[r²SCAN] diamond-cubic Ge (Fd-3m), Al on Ge's site next to interstitial F, at the measured lattice, charge 0: Bader charge of one Ge atom 4.3 Å from the defect center = 0.01 e, Ge Bader charge (mean of 4 atoms, 4.4 Å from defect centre) = 0.00 e